{"compound": "low-density non-crystalline InGaZnO4 (mass density 4.75 g/cm³)", "system": "O atom (bonded to 2 Ga and 1 Zn; 3.23 Å from the defect) at interstitial H (charge +1; as a hydroxyl; nearest metals Zn at 2.6 Å, In at 2.6 Å, In at 2.7 Å, Ga at 3.3 Å and Ga at 3.6 Å)", "method": "r2SCAN", "remark": "not checked against measurements; a learned potential made the glass; includes a lasting rearrangement of the glass; without the cell's charged background, about 0.2 eV higher per unit of positive charge; with the core hole its sign may differ", "O 1s binding energy shift in the initial-state approximation, relative to the O mean in the pristine film [eV]": -0.22, "O 1s binding energy shift in the initial-state approximation, relative to the same atom without the defect [eV]": 0.17}